First-principles data

- initially bare cubic TaN(100), then modified (N replaced by 3 Cl: 1.3 per nm²), recoil ejection of Cl from the surface, kick along the outward normal to the Cl atom, which has 1 Cl-Ta bond to the surface and is outermost, 0.77 nm² cell at 0 K, one trajectory after a recoil of 4.697 eV: r²SCAN molecular dynamics (remark: the fragment may still share charge with the slab where its flight was stopped) kinetic energy of the Cl along the normal (at 10.39 fs) 3.88 eV, kinetic energy of the Cl along the normal (at 23.03 fs) 2.71 eV, kinetic energy of the Cl along the normal (at 38.27 fs) 1.86 eV, kinetic energy of the Cl along the normal (at 55.11 fs) 1.39 eV, kinetic energy of the Cl along the normal (at 71.95 fs) 1.16 eV